Simulation summary

Task: estimate the r²SCAN result for boron substituting for silicon at the (211) twin boundary in C11b WSi2 (one solute per 0.85 nm² of boundary area) (remark: not checked against measurements).
Answer: segregation energy from a substitutional site in bulk WSi2 (negative if bound) (most stable site) -1.15 eV

Task: estimate the r²SCAN result for sulfur on W sites in the tetragonal WSi2(110) / N-terminated TiN(111) coincidence interface (W-site substitutional solute 0.5 Å off the interface plane, 1 solute per 0.71 nm², 4:9 surface-cell ratio, 0.2° in-plane rotation, TiN under 1.2% and 0.4% strain) (remark: not checked against measurements; an idealized interface, with no sites tried inside the TiN).
Answer: segregation energy from a substitutional site in bulk WSi2 (negative if bound) -3.66 eV